First-principles data

Crystal	Space group	System	Functional	Remark	Result	measured
orthorhombic PdCuBa₂Ge₆	Amm2	-	MACE-MPA-0 (machine-learned potential)	-	average volume per atom 22.3 Å³ per atom	-
tetragonal Ag₂Ti	P4/nmm	-	DFT (PBEsol)	-	near-Fermi-level density of states (DOS, window half-width ≈ 0.2 eV) 0.535 states/eV per atom	-
monoclinic Ca₆STeSe₄	C2/m	-	r2SCAN meta-GGA	-	wavenumber of the lowest-lying optical phonon at the Brillouin zone centre (negative if imaginary) 95.09 cm-1; orientationally averaged electronic relative permittivity εr,∞ 5.164; zero-frequency electronic refractive index (directional average) 2.272	-
tetragonal CuAuSrSi₂	I4̄m2	-	HSE06 hybrid DFT	-	calculated band gap 0.00 eV	-
trigonal ZrHf₂S₃Se₃	P3m1	at p = 0.5 GPa	r²SCAN+D3(BJ)	-	average volume per atom 23.5 Å³ per atom	-
tetragonal AlCdPt₂	P4/mmm	at the lattice parameters of Pt₂CdZn	r2SCAN meta-GGA	-	near-Fermi-level density of states (DOS, window half-width ≈ 0.2 eV) 0.328 states/eV per atom; ⟨vF⟩ 6.931 10⁵ m/s; Drude plasma energy ħω_p averaged over directions 6.633 eV; in-plane Drude plasma frequency 6.132 eV; ħω_p,c 7.536 eV; directionally averaged resistivity–mean free path product 12.95 10⁻¹⁶ Ω m²	-
tetragonal MgKCsSe₂	I4̄m2	-	DFT-LDA	-	wavenumber of the lowest-lying optical phonon at the Brillouin zone centre (negative if imaginary) 37.62 cm-1	-
tetragonal Ge₂C	I4̄m2	-	r2SCAN meta-GGA	-	lattice parameter a 3.479 angstrom; cell length c 14.93 angstrom; theoretical density 5.782 g/cm3; mean nearest-neighbor separation 2.097 angstrom; average distance d_avg from Ge to the 2 nearest atoms 2.124 angstrom	-
Ni2B	I4/mcm	+2% biaxial strain in the (001) plane	HSE06 hybrid DFT	-	near-Fermi-level density of states (DOS, window half-width ≈ 0.2 eV) 0.409 states/eV per atom; ΔE vs. the undeformed cell 10.02 meV/atom; average of the two in-plane principal stresses (tension taken as positive) 8.744 GPa	-
cubic calcium fluorotitanate	Fm3̄m	-	DFT-LDA	-	orientationally averaged electronic relative permittivity εr,∞ 2.195; zero-frequency electronic refractive index (directional average) 1.482; birefringence (ne − no) 0.000	-
cubic ordered Mg₀.₅Cd₀.₅Ga₂O₄	F4̄3m	-	r2SCAN meta-GGA	-	average volume per atom 10.9 Å³ per atom	-
B1 tantalum(IV) carbide	-	+0.75% shear deformation between [001] and [110]	r2SCAN meta-GGA	doubtful	electron-phonon resistivity at 300 K 19.8 μΩ cm	unstrained TaC (cubic (A1), Fm-3m): resistivity 25 μΩ cm